Calculated properties

## RbScTe2 in P6_3/mmc, No. 194, under biaxial strain of +0.8% in the (0001) plane
DFT-r2SCAN results
remark: without LO-TO splitting
top optical phonon: 240 cm-1

## Sn3TaC in Pm-3m
DFT-r2SCAN results
density: 9.269 g/cm³
mean distance to the nearest neighbour: 2.499 Å
lattice constant a: 4.616 Å
mean distance from the Sn site to its 2 nearest neighbours: 2.308 Å

## InAl3P3As in Pm
DFT-r2SCAN results
energy of formation: -0.62 eV/atom

## Cs2Zn2SnTe4 in C2/m
DD-RSH-CAM results
calculated band gap: 1.34 eV

## InGa2AlP4 in I-4, No. 82
DFT-PBEsol results
highest zone-centre vibration of the computed cell: 418.9 cm⁻¹
energy of mixing from In3AlP4 and Ga3AlP4 in the I-42m structure: 7.375 meV/atom

## Zr2N2Se in P6_3/mmc, No. 194, under 4 GPa
DFT (LDA) results
volume: 14.3 Å³/atom

## Ba2SnGeO6 in P2_1, No. 4
r²SCAN+D3(BJ)-ATM results
remark: doubtful: it includes the strain energy of another functional's geometry
energy of mixing from BaGeO3 and BaSnO3 in the P212121 structure: 18.82 meV/atom

## NaScO2 in P6_3/mmc, No. 194
DFT-r2SCAN results
remark: without LO-TO splitting
top optical phonon: 633 cm-1

## Hf4GaPb in I422, No. 97, with the lattice vectors of Hf4AlPb
DFT-HSE06 results
density of states within about 0.2 eV of the Fermi level: 0.415 states/eV per atom

## PtAg3 in Pm-3m, No. 221, under biaxial strain of -1% in the (111) plane
EAM (force field) results
volume: 15.8 Å³/atom

## half-Heusler TiPtGe in F-43m
DFT-PBEsol results
energy of formation: -0.90 eV/atom

## Mg2AsH in R-3m, No. 166
DFT-PBEsol results
density of states within about 0.2 eV of the Fermi level: 0.078 states/eV per atom

## Mg3Y3PtSi2 in P-62m, No. 189
PET-OMat-S (machine-learned potential) results
lowest optical phonon at the zone centre (negative if imaginary): 101.5 cm⁻¹

## Al4As3Sb in Pmm2, +1% biaxial strain in the (001) plane
DFT-PBEsol results
lowest optical phonon at the zone centre (negative if imaginary): 66.26 cm⁻¹
mean lattice thermal conductivity at 300 K: 36.00 W/(m K)
mean lattice thermal conductivity at 300 K with a single isotope of each element: 36.38 W/(m K)

## InAlO3 in R32, No. 155
DFT-r2SCAN results
volume: 10.5 Å³/atom

## Ag3PO4 (trisilver phosphate) in I-42m, No. 121
DFT-HSE06 results
calculated band gap: 1.71 eV

## Cd3SnS2Te2 in P3m1, No. 156, under 6 GPa
LC-ωPBE+SOC results
volume: 27.5 Å³/atom

## Zn2InSb2 in P-3m1, No. 164
DFT-PBEsol results
remark: without LO-TO splitting
top optical phonon: 151 cm-1

## In2CH2 in P-3m1, No. 164
DFT-HSE06 results
lowest optical phonon at the zone centre (negative if imaginary): 107.3 cm⁻¹

## Ni4AlAs3 in P-6m2, No. 187
DFT-PBEsol results
density of states within about 0.2 eV of the Fermi level: 0.556 states/eV per atom

## TlSb2O4Br in P4/mmm, No. 123
M11 results
calculated smallest direct gap: 7.096 eV
median energy of the optical transitions: 11.24 eV

## FeCu3 in P4/mmm, No. 123
TM results
density of states within about 0.4 eV of the Fermi level: 0.788 states/eV per atom
largest spin moment on one atom: 2.758 μB

## Ga3Al3As4Sb2 in Cm, No. 8
DFT-PBEsol results
energy of formation: -0.24 eV/atom

## BaBSe3 in P1, No. 1
DFT-r2SCAN results
bulk modulus: 24 GPa

## MgZn5O6 in P3m1, No. 156
r²SCAN0 results
calculated smallest direct gap: 3.789 eV

## Sc2Ni2Zn in Immm, No. 71
r²SCAN+rVV10 results
remark: doubtful: it includes the strain energy of another functional's geometry
energy of formation: -0.50 eV/atom

## AlB4N5 in I-4m2, No. 119, under biaxial strain of -1.5% in the (001) plane
DFT-r2SCAN results
remark: without LO-TO splitting
top optical phonon: 1240 cm-1

## In4NP2As in R3m, No. 160, under 6 GPa
CHGNet 0.3.0 (machine-learned potential) results
remark: doubtful: it relaxed to a cell whose proportions differ from the given one's by over 8%
lowest optical phonon at the zone centre (negative if imaginary): -28.97 cm⁻¹

## Ag2TiCl6 in R-3, No. 148
DFT-r2SCAN results
density: 3.729 g/cm³
mean distance to the nearest neighbour: 2.407 Å
lattice constant a: 6.548 Å
lattice constant c: 17.13 Å
mean distance from the Ti site to its 6 nearest neighbours: 2.356 Å

## MgCd2Zn2S5 in Imm2, No. 44, (001) plane strained biaxially by +1%, remaining dimensions unchanged
DFT-r2SCAN results
remark: without LO-TO splitting
top optical phonon: 379 cm-1

## Cs2TeCl4Br2 in I4/mmm, No. 139
WC results
bulk modulus: 12 GPa

## K2BeO2 in I4/mmm, No. 139
PBEsol+D3(BJ) results
hole mass (harmonic mean over directions): 2.240 m_e